Simulation summary

rhombohedral Na₂Li₂CaP₂ in R3̄m was studied in SG4, where its G_VRH equals 28.87 GPa, its VRH Young's modulus equals 69.11 GPa, its C11 equals 89.55 GPa, its C12 equals 19.02 GPa and its C13 equals 21.51 GPa.
Within hybrid DFT (HSE06), trigonal Rb₂La₂SSe₃ in P3m1 (fixed Cs₂La₂SSe₃ cell) is found to have a calculated lowest direct bandgap of 3.491 eV.
Within r2SCAN+D3(BJ), rhombohedral CaSc₂SnO₆ in R3 is found to have a cell volume per atom of 12 Å3/atom.
Within PET-OMAD-S (machine-learned potential), tetragonal MgCu₂HfTe₄ in I4̄2m (-3% (001) biaxial strain, out-of-plane dimension fixed) is found to have a strain energy of 18.29 meV per atom and an average in-plane normal stress (+ tensile, − compressive) of -3.570 GPa.
monoclinic Cu₂InGaO₄ in P2/m was studied in DFT (LDA), where its Debye temperature from elastic constants equals 406.8 K.
Within EAM (force field), cubic TiTaW₂ in F4̄3m is found to have a G_VRH of 93.62 GPa, a VRH Young's modulus of 243.7 GPa, a C11 of 294.0 GPa, a C12 of 159.7 GPa, a C44 of 117.0 GPa and a Poisson's ratio (Hill) of 0.301.
trigonal CsKSbH in P3m1 was studied in DFT (LDA), where its electron band mass equals 0.33 m₀.
Within DFT (PBEsol), orthorhombic NbRuIrCo in Pmmm (-0.8% (001) biaxial strain) is found to have a frequency of the lowest Γ-point optical mode (negative values denote imaginary frequencies) of 148.8 cm⁻¹.
rhombohedral LuLiSTe in R3̄m was studied in hybrid DFT (HSE06), where its calculated bandgap energy equals 2.7 eV.
orthorhombic In₃GaP₃As in Amm2 (+2% (001) biaxial strain) was studied in DFT (r2SCAN), where its strain energy equals 5.933 meV per atom and its average in-plane normal stress (+ tensile, − compressive) equals 1.862 GPa.
Within DFT (LDA), Li4CaP2 in R-3m is found to have a calculated bandgap energy of 0.9 eV.
TaNbTiSi6 in P2 was studied in PET-MAD-S 1.6 (machine-learned potential) (remark: without LO-TO splitting), where its ω_max(Γ) equals 385 cm⁻¹.
Within DFT (r2SCAN), tetragonal CuAlSnS₄ in I4̄ (fixed CuAlSnSe₄ cell) is found to have a calculated bandgap energy of 1.2 eV.
trigonal Zn₃STe₂ in P3̄m1 was studied in PET-OMAD-S (machine-learned potential) (remark: without LO-TO splitting), where its ω_max(Γ) equals 201 cm⁻¹.
Within PBEsol on HSE06 bands+SOC, zinc blende magnesium telluride (-2.4% [001] uniaxial strain) is found to have an electron mobility (directional average, 300 K) of 440.6 cm² V⁻¹ s⁻¹, an electron mobility along the stress direction at room temperature of 436.6 cm² V⁻¹ s⁻¹, a μn (⊥ stress, avg., 300 K) of 442.5 cm² V⁻¹ s⁻¹, a μh (300 K, directional average) of 38.94 cm² V⁻¹ s⁻¹, a μh along the stress axis at room temperature of 47.63 cm² V⁻¹ s⁻¹ and a mean hole mobility transverse to the applied stress at room temperature of 34.59 cm² V⁻¹ s⁻¹.
rhombohedral Ca₄As₂BrI in R3̄m (fixed Sr₄As₂BrI cell) was studied in hybrid DFT (HSE06), where its calculated lowest direct bandgap equals 2.317 eV.
hexagonal TiAlC₂ in P6̄m2 was studied in PET-OMat-S (machine-learned potential), where its G_VRH equals 75.20 GPa, its VRH Young's modulus equals 197.0 GPa, its Poisson's ratio (Hill) equals 0.310, its speed of sound (longitudinal, polycrystalline) equals 8.861 km s⁻¹, its shear sound speed (polycrystalline) equals 4.649 km s⁻¹ and its Debye temperature from elastic constants equals 680.0 K.
Within DFT (r2SCAN), famatinite Cu3SbS4 in I-42m is found to have an electronic density of states near the Fermi level (within about 0.2 eV) of 0.148 states/eV per atom.
La2H2Te2SeS in Pm was studied in DFT (PBEsol), where its theoretical density equals 5.241 g/cm^3, its average nearest-neighbor distance equals 2.236 Å, its unit cell dimension a equals 6.082 Å, its unit-cell edge length b equals 4.538 Å, its length of lattice vector c equals 7.417 Å and its cell angle beta (conventional cell) equals 90.45 deg.
Within hybrid DFT (HSE06), tetragonal PtNi₂Al in I4̄m2 (remark: doubtful) is found to have a frequency of the lowest Γ-point optical mode (negative values denote imaginary frequencies) of -140.4 cm⁻¹.
Within HISS, orthorhombic Ca₂VO₃ in Immm is found to have a Debye temperature from elastic constants of 686.2 K.
Within hybrid DFT (HSE06), tetragonal In₂Al₃PAs₄ in I4̄m2 ([001], [100] shear strain component = +2.4%) is found to have a calculated bandgap energy of 1.8 eV.
Within hybrid DFT (HSE06), orthorhombic Zr₄N₃ in Cmmm is found to have a cell volume per atom of 14 Å3/atom.
Within hybrid DFT (HSE06), LiCaRuGa3 in R3m is found to have an electronic density of states near the Fermi level (within about 0.2 eV) of 0.459 states/eV per atom, a G_VRH of 35.87 GPa, a VRH Young's modulus of 94.15 GPa, a C11 of 128.6 GPa, a C12 of 51.03 GPa and a C13 of 55.43 GPa.